Compound; Symmetry; Case; Method; Remark; E_surf [J m-2]
Mg-Zn-Al compound MgZn2Al2; I4/mmm; (100) facet, 5.8 Å thick; PBEsol; -; 1.12
SrScCuSSe2; Cmcm; (110) surface, 3.7 Å film; PET-MAD-S 1.6 (machine-learned potential); -; 0.75
Mg-Ru-Sn compound Mg2Ru2Sn; P4/mbm; (100) facet, 6.6 Å thick; HSE06; doubtful: it includes the strain energy of another functional's geometry; 1.50
Fe-Pt-Cu compound FePtCu2; P4mm; (110) facet, 7.6 Å thick; EAM (force field); -; 2.08